Simulation summary

optB88-vdW//rev-vdW-DF2 predicts that the bond-breaking step HCOOH* → CHOH* + oxygen adatom on ruthenium (0001) with a preadsorbed PF$_3$ density of 2.9 nm⁻² (slab area 1.02 × 10⁻¹⁴ cm² per cell) (remark: the same calculation in rev-vdW-DF2 missed its lab check on clean surfaces' barriers) has an activation energy from the adsorbed reactant of 0.82 eV and an E$_{TS}$(covered) − E$_{TS}$(clean), both relative to the gas phase of 0.04 eV.